Calculated properties

At the HSE06 on r²SCAN geometries level, GaP (F-43m) with Cd on 6.25% of the Ga sites (1.5×10²¹ cm⁻³) (periodic array of neutral dopants, at the undoped r2SCAN lattice, no spin-orbit coupling) (remark: this method missed its lab check) shows a calculated dopant-induced band-gap change ΔE_g between host-derived band edges of -0.086 eV.
At the r²SCAN molecular dynamics level, the Si PKA in Si3N4 (182-atom β-Si3N4-type supercell at 0 K, struck atom bound to 4 nitrogen atoms, momentum transferred roughly 3° off the [0001] direction and 31° off the direction of a bonded atom, along a line passing 0.1 Å from the silicon atom 2.9 Å further on) shows a maximum kinetic energy of any atom other than the PKA at a recoil energy of 11.9 eV of 2.9 eV, a maximum kinetic energy of any atom other than the PKA at a recoil energy of 17.2 eV of 4.2 eV, a maximum kinetic energy of any atom other than the PKA at a recoil energy of 20.6 eV of 4.9 eV, a maximum kinetic energy of any atom other than the PKA at a recoil energy of 24.8 eV of 5.9 eV, a maximum kinetic energy of any atom other than the PKA at a recoil energy of 29.7 eV of 6.9 eV and a maximum kinetic energy of any atom other than the PKA at a recoil energy of 35.7 eV of 8.2 eV.
According to LAK ΔSCF on r²SCAN geometries, an O atom (neighbours In at 2.09 Å (which has 5 O), In at 2.16 Å (6 O), In at 2.21 Å (5 O); 2.58 Å from the defect) at interstitial H (charge -1; as H on metal; nearest metals In at 1.7 Å, In at 2.0 Å, In at 3.0 Å, In at 3.3 Å and In at 3.4 Å) in In-Ga-O in the amorphous phase (In:Ga at. ratio 3:1) (remark: not checked against measurements; a learned potential made the glass; usually not the lowest form at this charge; without the cell's charged background, about 0.2 eV higher per unit of positive charge) has an E_B(O 1s) − ⟨E_B(O 1s, defect-free film)⟩ of -0.21 eV.
According to DFT-PBEsol, the band of the antisymmetric Mo-F stretch of F bonded to Mo (one mode per cell) at the reacting site before the step O-MoF5* + H2O → O-MoF4(OH)* + HF (earlier: MoF6 binds at O-H and loses F as HF) on hydroxylated m-HfO2(-111) with 2.3 terminal and 2.3 bridging OH groups per nm² (1.3 nm² surface cell) (remark: not checked against measurements; other bonds also changed, which the equation doesn't show; rough, from few k-points) has an IR intensity per cell summed over both in-plane directions of 300 km/mol.
At the ωB97M-V//ωB97X-D3(BJ) level, the gas-phase dissociation CuF(hfac)⁻ → CuF + hfac⁻ (hfac: hexafluoroacetylacetonato) (remark: not checked against measurements) shows a reaction energy for dissociation at 0 K of 2.30 eV.
At the r²SCAN+rVV10 level, antipolar Pbca-Hf0.25Zr0.75O2 with 6.25% of the host cations replaced by titanium (fully relaxed, single Zr23Hf7Ti2O64 SQS) (remark: not checked against measurements) shows an energy relative to the polar orthorhombic Pca2_1 phase of -11.8 meV per formula unit.
At the ωB97M-V/SMD//B3LYP-D4 level, the second transition state in the aqueous cleavage of the Si-Si bond of Si(SiH3)2F-SiH3 (a cluster model of silicon) by acid hydrolysis with H3O⁺ (3 further explicit waters, etchant at 1 mol/L, associative path; at this point: Si-Si breaks and 2 H transfers) shows a bond order (Wiberg) of the Si–Si linkage to the departing fragment of 0.31, a central Si atomic charge (IAO) of 0.98 e and a net atomic charge of the leaving Si from IAO population analysis of -0.17 e.
According to DFT-HSE06, F on P's site in zinc-blende BP (space group F-43m) has a nearest-neighbour distance d_NN of F (neighbour: B), charge +2 of 1.47 angstrom and a magnitude of the F displacement from its lattice site for defect charge +2 of 0.50 angstrom.
According to rev-vdW-DF2, the band of the O-H stretch of hydrogen-bonded OH bonded to Si (the lower in wavenumber of 2 such; one mode per cell) at the reacting site before the step Zr-O-H* + HfCl4 → Zr-O-HfCl3* + HCl (earlier: ZrCl4 binds at O-H and loses Cl as HCl, then H2O replaces the grafted group's Cl with OH, releasing HCl (three times)) on OH-terminated α-cristobalite SiO2(101) with 4.9 single Si-OH groups per nm² (1.6 nm² surface cell) (remark: such values missed their lab check in r2SCAN+rVV10) has a harm. freq. of 3196 1/cm.
According to r²SCAN+rVV10//rev-vdW-DF2, SiH2Br2 adsorbed on Si-terminated ZrSi2(021) (c < a < b) (remark: the same calculation in rev-vdW-DF2 missed its lab check on binding energies) has a G_ads (harmonic), 10 Pa, 200 °C of 0.74 eV, a G_ads (harmonic), 10 Pa, 300 °C of 0.99 eV and a G_ads (harmonic), 10 Pa, 400 °C of 1.24 eV.
At the PBEsol on HSE06 geometries level, the complex formed by Ta at the Hf position and Si at the Hf position (Ta_{Hf}–Si_{Hf}) in HfZrO4 (space group Pc) (polar orthorhombic phase, Hf and Zr in alternate (001) planes, charge 0, spin 1/2, about C1 symmetry, nucleus: Ta with 7 O at 1.95 to 2.39 Å, part of the defect and with the most spin) (remark: transition-metal guests' couplings missed their lab check; this charge is never the stable one; the orbital term is left out, and may be large; the isotropic part lacks core polarization) shows an anisotropic hf constant b(¹⁸¹Ta) (defined by A∥ = a + 2b) of -59.0 MHz.
According to rev-vdW-DF2 on r²SCAN+rVV10 geometries, one Ne atom on free-standing graphene with a four-atom hole (one C and its three neighbours) (at the penetration transition state) (remark: the spin state depends on the k-mesh) has a net spin moment of 0.22 Bohr magnetons.
According to HISS, an H-occupied O vacancy in amorphous In-W oxide with In:W = 14:1 (remark: a learned potential made the glass; not checked against measurements; single trapped electrons weren't searched, and may be lower in hybrids; some of its traps are shallow in r2SCAN, and may ionise in a larger cell; leaves out sites that trap nothing; at some sites another trap is over 1 eV lower) has a σ of ε(+1/-1) over sites of 0.32 eV and a σ[ε(+1/-1)] over sites, any downhill hops included for each charge state of 0.28 eV.
According to HSE06 on r²SCAN geometries, an O atom (bonded to 3 Ga and 1 Zn; to 2 Ga and 1 Zn without the defect; 2.79 Å from the defect) at an O vacancy holding one H (charge -1; as H on metal; the missing O was bonded to 3 Ga; nearest metals Ga at 1.2 Å, Ga at 1.8 Å, Ga at 2.8 Å, Ga at 2.9 Å and Zn at 3.5 Å) in amorphous Ga-Zn oxide (Ga:Zn = 2:1) (remark: such values missed their lab check; a learned potential made the glass; metals trap two of the electrons) has a ¹⁷O quadrupolar coupling constant C_Q of -1.28 MHz.
At the HSE06 on r²SCAN geometries level, a Zn atom (bonded to 4 O; 3.57 Å from the defect) at an O vacancy (charge +2; the missing O was bonded to 2 In and 2 Zn; nearest metals Zn at 2.1 Å, In at 2.3 Å, In at 2.3 Å, Zn at 2.4 Å and Zn at 3.5 Å) in amorphous multicomponent oxide with In, Ga and Zn cations in a mole ratio of 2:1:3 (remark: such values missed their lab check; a learned potential made the glass) shows a zinc-67 quadrupolar coupling C_Q of 11.2 MHz.
According to harmonic transition-state theory on RPBE//rev-vdW-DF2, the loss of one Cl atom from adsorbed MoO2Cl2 to the Mo(110) surface, leaving MoO2Cl* and Cl*, at an oxygen precoverage of 10.7 atoms per nm² (supercell area of 1.12 nm²) (remark: the layer has a lower arrangement that the search missed; the saddle has no imaginary mode on a rigid slab; the layer rearranges into a higher form than its reference, and a lower one may exist; DFT didn't follow the whole path; may be too fast, as any rise to the separated fragments isn't counted) has a log10 of the reactive sticking coefficient at 300 °C, neglecting site blocking by the layer of -2.1.
At the HSE06 ΔSCF on r²SCAN geometries level, an O atom (neighbours Zn at 1.90 Å (which has 4 O), In at 2.13 Å (6 O), In at 2.17 Å (6 O), In at 2.40 Å (6 O)) in amorphous In-Ga-Zn oxide (In:Ga:Zn = 5:1:6) (defect-free, quenched sample 7) (remark: not checked against measurements; a learned potential made the glass) shows an E_B(O 1s) − ⟨E_B(O 1s, defect-free film)⟩ of -0.19 eV.
At the HISS level, interstitially incorporated H close to where an amorphous Al2O3 film meets a single layer of MoS2 (1.0 Å into the amorphous Al2O3 from interface 1, bonded to 1 O at charge +1, bonded to 1 S at charge -1, Fermi level at the VBM of monolayer MoS2, against H2 molecules) (remark: one site in one model; not converged with the cell's size; not checked against measurements) shows a defect formation energy in charge state +1 of -2.41 eV.
According to r²SCAN on HSE06 geometries, Cd at the Ge position (Cd_{Ge}) in rutile GeO2 (space group P4_2/mnm) (charge -1, spin 1/2, about D2h symmetry, nucleus: O with 3 Ge at 1.87 to 1.90 Å, 4.46 Å from the atom with the most spin, mean of 8 alike) has a ¹⁷O quadrupole coupling constant of 7.74 MHz and an integrated spin magnetization in the atom's Voronoi volume of 0.015 electrons.
According to DFT-r2SCAN, an O atom (bonded to 2 In and 1 Ga; 3.36 Å from the defect) at an O vacancy (charge 0; the missing O was bonded to 3 In and 1 Ga; nearest metals In at 1.6 Å, In at 2.0 Å, Ga at 2.4 Å, In at 2.4 Å and In at 3.7 Å) in In-Ga-O in the amorphous phase (In:Ga at. ratio 1:1) (remark: not checked against measurements; a learned potential made the glass; with the core hole its sign may differ) has an initial-state ΔBE(O 1s) vs. the O mean in the defect-free film of -0.12 eV and a ΔE_B(O 1s, initial state) with respect to the same site in the defect-free cell of -0.22 eV.
According to RPBE//r²SCAN+rVV10, the ligand transfer F* + Si(CH3)4 → CH3* + SiF(CH3)3, which hands CH3 to a top Hf atom (originally bonded to 6 F) on a-HfOF2 (1.39 nm² supercell) (remark: not checked against measurements; one site of one small amorphous model) has a reactant adsorption energy before reaction (negative means binding) of 0.30 eV, a reaction energy from the separated reactants to the separated products of 0.81 eV, a reaction energy to the adsorbed products, referenced to the separated reactants, excluding desorption of 0.99 eV and an E_des(product) of -0.18 eV.
At the DFT-PBEsol level, a lone W ad-atom on Zn(0001) (remark: the same calculation in r2SCAN+rVV10 missed its lab check on metal adatoms) shows an adsorption energy referenced to the isolated gas-phase atom (negative if bound) of -3.925 eV.
At the LC-ωPBE-D3(BJ)/SMD//B3LYP-D4 with no outer waters level, the aqueous conversion of [Co(C3H4N2)2(OH)(H2O)3]⁺ (octahedral, quartet, ligand bound by 2 ring N, protonated at ring N ×2) to [Co(C3H4N2)2(OH)(H2O)2]⁺ (trigonal bipyramidal, quartet, ligand bound by 2 ring N, protonated at ring N ×2) (balanced by liquid water; ligand, in any protonation state: pyrazole) (remark: not checked against measurements) shows a standard Gibbs energy change at 25 °C of -9.1 kJ/mol.
At the DFT-r2SCAN level, N at a vacancy of Ni near Ni on Si's site in NiSi (space group Pnma) (remark: another form has nearly the same energy) shows an Ω_rel (supercell size: 192 sites) of 0.6 Å3, a shortest defect–Si distance of 1.75 angstrom and a net atomic charge of the N defect atom from Bader analysis of -1.99 e.
At the r²SCAN on r²SCAN+rVV10 geometries level, a Cl atom (bonded to Mo; Cl-Mo 2.28 Å) of intact adsorbed MoO2Cl2 on clean (110)-oriented InP surface (adsorbate coverage of 0.68 per nm²) (remark: less sure, as electrons probably drifted into a level that the hole pulls down) shows a net Bader charge of the core-ionized chlorine atom, core-hole charge included of 0.11 e and an increase in the adsorbate's Bader electron population with the core hole (an overestimate of the charge transfer) of 0.47.
According to DFT-r2SCAN, the complex formed by a vacant O site and Ge at the Al position (Va_{O}–Ge_{Al}) in α-Al2O3 (net magnetization 1 μB (q = +2), 0 μB (q = +1)) (remark: one charge is never the lowest (negative U); this method missed its lab check) has a (2+/+) charge transition level above the VBM of 1.46 eV and a (2+/+) charge transition level below the CBM of 5.69 eV.
According to ωB97X-D3(BJ), an intermediate on the gas-phase ligand-exchange pathway TaI5 + Al(N(CH3)2)3 -> Ta(N(CH3)2)I4 + Al(N(CH3)2)2I (spin multiplicity 1, containing both the breaking and the forming bonds) has a r(Al–I) for the bond made in the reaction of 2.61 angstrom and a Mayer bond order of the Al–I bond formed in the reaction of 0.62.
According to PBEsol on r²SCAN+rVV10 geometries, a shorted capacitor of wurtzite Al0.67Sc0.33N (0001) between Mo(110) electrodes (8 cation planes thick, ordered alloy with zigzag chains of the rarer cation, bcc Mo strained to fit the film, abrupt single-domain model, with 1 N removed and 1 O added for each outermost cation at its top interface, polarized toward the top interface) (remark: not checked against measurements) has a change in conduction band offset at the top electrode relative to the stoichiometric interface of -0.51 eV.
According to DFT (LDA), B1-phase AlN with Dy occupying 25% of cation sites (fully relaxed, single Al36Dy12N48 SQS) (remark: the same calculation in r2SCAN+rVV10 missed its lab check) has a relative energy with respect to the wurtzite phase of 276.6 meV per formula unit.
According to r²SCAN+rVV10, the removal of one surface atom as CH4(g) on diamond(111), with one H on each top C atom, after adsorbing 4.6 H per nm² (0.88 nm² supercell) (remark: not checked against measurements; a rebuilt layer, which a real surface needn't reach; an upper bound) has an energy of removal at the most favourable site found, using surface ligands where any are needed of 2.85 eV.
At the PBEsol + Boltzmann transport level, monoclinic Ni3Sn4 (space group C2/m) (remark: the same calculation in r2SCAN missed its lab check) shows a xx component of the phonon-limited resistivity tensor at T = 673 K, a direction of 42.9 μΩ-cm, a ρ_yy at 673 K (phonon-limited, along b) of 20.6 μΩ-cm, a phonon-limited resistivity at 673 K, zz component of 37.7 μΩ-cm, a ρ_xz at 673 K (phonon-limited) of 13.8 μΩ-cm and a direction-averaged phonon-limited resistivity at 673 K of 28.6 μΩ-cm.
At the DFT-r2SCAN level, an O atom (neighbours Ga at 1.82 Å (which has 3 O), Ga at 1.83 Å (4 O), Zn at 2.08 Å (5 O); 3.19 Å from the defect) at an O vacancy holding one H (charge 0; as H on metal; the missing O was bonded to 1 Ga and 2 Zn; nearest metals Zn at 1.6 Å, Zn at 2.0 Å, Ga at 2.3 Å, In at 3.1 Å and Ga at 3.4 Å) in amorphous In-Ga-Zn oxide (In:Ga:Zn = 5:1:3) (remark: not checked against measurements; a learned potential made the glass; it may ionize in a larger cell; this form is never the stable one in HSE06) shows a ¹⁷O isotropic hfcc of -54.9 MHz, a smallest-magnitude ¹⁷O A-tensor principal component of -46.4 MHz, a ¹⁷O hyperfine tensor eigenvalue of second-largest magnitude of -46.6 MHz and a largest-magnitude ¹⁷O A-tensor principal component of -71.7 MHz.